DFT results

SnV$_{2}$C (R$\bar{3}$m) / r2SCAN / V 3d partial density of states at the Fermi level per eV per V atom 0.99 / Sn 5s partial density of states at the Fermi level per eV per Sn atom 0.040 / Sn 5p partial density of states at the Fermi level per eV per Sn atom 0.26 / C 2p partial density of states at the Fermi level per eV per C atom 0.075